Simulation summary

r²SCAN gives Mo$_3$NbSe$_8$ (Pmm2, orthorhombic) (remark: doubtful: it includes the strain energy of another functional's geometry) a formation energy of -0.79 eV atom⁻¹. MACE-MPA-0 (machine-learned potential) gives Sn$_2$Ge$_3$Si$_7$ (P3m1, trigonal) a formation energy of 0.08 eV atom⁻¹.